Simulation summary

When a neutral Cu-on-Si antisite in Ba2CuGeSi2 (space group Fmmm) (24-atom cell, from the pure elements) is calculated with r2SCAN, the defect formation energy is 1.47 eV. When a neutral S vacancy in Zr2S3 (space group P-31c) (40-atom cell, Zr-rich) is calculated with r2SCAN, the defect formation energy is 1.36 eV.